{"formula": "W on Si's site near the interface of SiO2 on Si(001) (model 3)", "case": "1.4 Å into the amorphous SiO2 from interface 2, at a site bonded to 4 O, Fermi level at the VBM of Si, against bcc W and Si", "xc": "HSE", "remark": "one site in one model; includes a wider rearrangement of the stack; a hybrid's energy for a metal is a doubtful reference; not checked against measurements", "formation energy of the defect with charge q = -1 [eV]": 6.87}
{"formula": "ZnCl adsorbed on Ru(0001) with an Zn precoverage of 15.7 nm⁻²", "case": "supercell area of 1.02 nm²", "xc": "rev-vdW-DF2", "remark": "this method missed its lab check on clean surfaces", "formation energy w.r.t. Zn(s) + HCl(g) + H2(g) [eV]": -0.85}
{"formula": "CH on aluminum-terminated D0₂₃-structured ZrAl3(110)", "xc": "r2SCAN+rVV10//rev-vdW-DF2", "remark": "the same calculation in rev-vdW-DF2 missed its lab check", "reaction energy of formation from gaseous CH4 and gaseous H2 [eV]": 1.07}
{"formula": "N_O in amorphous Ga-Zn oxide (Ga:Zn = 2:1)", "case": "O position with first-shell Ga at 1.80, 1.84 Å and Zn at 2.13 Å in the undefected host, EF at the CB minimum, (1/2)N2 and (1/2)O2 as energy references", "xc": "HSE06 (relaxed in HSE06)", "remark": "a learned potential made the glass; not checked against measurements, and a related check on crystals missed; one site in one model", "formation energy at charge +1 [eV]": 5.75, "formation energy at charge -1 [eV]": 3.00}
{"formula": "AlH(CH2CHCH2) on Al-terminated Ni2Al3(10-11)", "xc": "rev-vdW-DF2", "remark": "this method missed its lab check", "formation energy w.r.t. Al(s) + CH4(g) + H2(g) [eV]": 1.63}
{"formula": "CHCHCCH(O)CH2CH2CCH/Rh(100) adsorption system", "xc": "rev-vdW-DF2", "remark": "this method missed its lab check", "formation energy relative to CH4(g), H2O(g) and H2(g) [eV]": 6.14}
{"formula": "CH2C(CH2)NC(CH2)N adsorbed on Ni/Si-terminated NiSi(010) (axes b < a < c)", "xc": "r2SCAN+rVV10//rev-vdW-DF2", "remark": "the same calculation in rev-vdW-DF2 missed its lab check; the surface itself rearranges", "formation energy relative to CH4(g), NH3(g) and H2(g) [eV]": 5.36}
{"formula": "Ni(cyclo[CCHCHCHCH])(NO) adsorbed on Ni-terminated δ-Ni2Si(100) (axes b < a < c) precovered with 15.3 Si per nm²", "case": "supercell area of 1.05 nm²", "xc": "RPBE//rev-vdW-DF2", "remark": "the same calculation in rev-vdW-DF2 missed its lab check on clean surfaces; the surface itself rearranges; an adsorbed state may be short-lived", "formation energy relative to Ni(s), CH4(g), NH3(g), H2O(g) and H2(g) [eV]": 8.82}
{"formula": "interstitial O near the interface of amorphous Al2O3 on amorphous InGaZn4O7", "case": "5.7 Å into the amorphous InGaZn4O7 from interface 1, bonded to 1 Ga + 2 Zn at charge +1, bonded to 3 Ga at charge -2, Fermi level at the VBM of amorphous InGaZn4O7, against O2 molecules", "xc": "r²SCAN", "remark": "one site in one model; includes a wider rearrangement of the stack; the defect moves or rebonds away from this site; not converged with the cell's size; its depth differs with its charge; not checked against measurements", "formation energy of the defect with charge q = -2 [eV]": 2.24}
{"formula": "Si vacancy near the interface of nitrided SiO2 on Si0.75Ge0.25(110) strained to Si", "case": "distance 2.7 Å into Si0.75Ge0.25 from interface 1, 2 Ge + 2 Si coordinated site, EF at VBM of Si0.75Ge0.25, elemental Si reference", "xc": "HISS", "remark": "one site in one model; a nearby site is lower; a lower state of another sort isn't counted; includes a wider rearrangement of the stack; its rebonding leaves an atom further out short of a bond; not converged with the cell's size; not checked against measurements", "formation energy of the defect with charge q = +2 [eV]": 3.11, "formation energy of the defect with charge q = +1 [eV]": 2.90}
{"formula": "a-InGaZnO4:O_i", "case": "where the defect of charge 0 is a peroxide species, first O coordinated to Ga at 1.88 Å and Zn at 2.07 Å, second to Zn at 2.00 and 2.22 Å, EF at the bottom of the conduction band, with respect to 1/2 O2", "xc": "r²SCAN", "remark": "a learned potential made the glass; not checked against measurements, and a related check on crystals missed; one site in one model; includes a lasting rearrangement of the glass", "formation energy at charge -2 [eV]": -1.09}
{"formula": "adsorbed SiH3SiHSiH3 on Si-terminated NiSi2(111) carrying 15.6 pre-adsorbed Ni per nm²", "case": "supercell area of 1.15 nm²", "xc": "optB88-vdW//rev-vdW-DF2", "remark": "the same calculation in rev-vdW-DF2 missed its lab check on clean surfaces; the surface itself rearranges; an adsorbate has partly split; an adsorbed state may be short-lived", "reaction energy of formation from gaseous SiH4 and gaseous H2 [eV]": -2.07, "weakening of adsorption relative to the clean surface (positive if weaker) [eV]": -1.19}
{"formula": "Mo(cyclo[CCHCHCHCH])/Mo5Si3(110) (Si-terminated)", "xc": "RPBE//rev-vdW-DF2", "remark": "the same calculation in rev-vdW-DF2 missed its lab check", "formation energy w.r.t. Mo(s) + CH4(g) + H2(g) [eV]": 6.79}
{"formula": "C vacancy near the nitrided SiO2/4H-SiC interfaces on both polar faces", "case": "0.8 Å into the 4H-SiC from interface 2, the C face, (000-1), of 4H-SiC against nitrided SiO2, at a site bonded to 1 O + 3 Si, Fermi level at the VBM of 4H-SiC, against graphite", "xc": "r²SCAN", "remark": "one site in one model; not checked against measurements", "formation energy of the defect with charge q = +1 [eV]": 0.02, "formation energy of the defect with charge q = 0 [eV]": 0.46, "formation energy of the defect with charge q = -1 [eV]": 3.32, "formation energy of the defect with charge q = -2 [eV]": 6.32}
{"formula": "SiHI2 adsorbed on Si-terminated PtSi(011) (axes b < a < c) precovered with 5.1 F per nm²", "case": "1.58 nm² cell", "xc": "optB88-vdW//rev-vdW-DF2", "remark": "the same calculation in rev-vdW-DF2 missed its lab check on clean surfaces", "formation energy relative to HI(g), SiH4(g) and H2(g) [eV]": -2.02, "weakening of adsorption relative to the clean surface (positive if weaker) [eV]": 0.70}
{"formula": "F_O in amorphous In-Ga-Zn-O (In:Ga:Zn = 1:4:1)", "case": "O position with first-shell Ga at 1.87, 2.10 Å and In at 2.18 Å in the undefected host, EF at the CB minimum, (1/2)F2 and (1/2)O2 as energy references", "xc": "DD-PBE0", "remark": "a learned potential made the glass; not checked against measurements; one site in one model", "formation energy at charge +1 [eV]": -1.21}